LDA predicts that a perovskite (BaTiO3)_8 cell with 1 O missing and Na occupying 2 of the Ba positions (most stable configuration found, fully relaxed, Pm symmetry, pseudocubic a ≤ b ≤ c, clamped single-domain values at 0 K) (remark: the same calculation in r2SCAN+rVV10 missed its lab check; a very soft mode makes the permittivity uncertain along one axis; the cell is polar, so this may be a frozen ferroelectric's response) has a lowest principal static permittivity of 36.6, a middle principal static permittivity of 87.6 and a highest principal static permittivity of 369.